Calculated properties

According to r2SCAN+U+rVV10, Ag₂CrBr₆ (P1̄) has a g(EF) of 0.38 per eV per atom.
According to r2SCAN meta-GGA, Y₁₁Ni₄Zn₉ (Cmmm) has a g(EF) of 0.69 per eV per atom.